Task: estimate the r2SCAN+rVV10 result for the reaction In(CH3)3(g) + NH2* → NH(In(CH3)2)* + CH4(g) (exchange with a surface group; the two bonds swap partners) at a surface Ga atom on GaN(0001) with co-adsorbed H on surrounding sites (three-quarters of the surface atoms H-terminated, an adjacent Ga among them, A = 1.05 nm² per cell) (remark: the surface rearranged as it relaxed).
Answer: length of the new In-N bond in the product 2.09 Å